Task: estimate the HSE06 result for the Pb$_{\mathrm{Co}}$ defect in C15 TiCo$_{2}$ [Fd$\bar{3}$m] (1 in 16) (remark: doubtful: the cells may be in different spin or electronic states, so their differences needn't come from the stated change).
Answer: substitutional energy -10.7 eV

Task: estimate the HSE06 result for the (110) surface of LiTiSi2O6 [C2/c] (12.6 Å film).
Answer: valence band maximum below the vacuum level 5.1 eV